Simulation summary

Formula, Symmetry, System, Theory, Result
Li3SeH, Pm-3m, "+1% biaxial strain in the (111) plane, other dimensions held", HSE06, calculated min. direct gap 4.966 eV; strain energy per atom 0.778 meV/atom; ⟨σ∥⟩ (tension positive) 1.143 GPa
rhombohedral CS14, No. 166, -, LDA, calculated min. direct gap 1.985 eV
orthorhombic YHfNO2, No. 24, -, r2SCAN+rVV10, calculated min. direct gap 3.433 eV
monoclinic C18H8N4O2, No. 12, -, PBE0, calculated min. direct gap 3.553 eV